Calculated properties

formula & system & functional & remark & length of the shortest copper–copper bond [Å] & length of the longest copper–copper bond [Å] & Cu(surface)-Zn(adsorbate) bond distance [Å] \\
\hline
clean (111) surface of copper & surface Cu atom (bonded to 9 Cu, and to Zn of the adsorbate; level with the adsorbate-free surface's top heavy atom; one of 3 alike) beside reacted ZnEt2 (split into C2H5Zn (on Cu) and C2H5 (on Cu)), coverage = 0.67/nm2 & r2SCAN+rVV10 & other products may be lower & 2.49 & 2.53 & 2.48 \\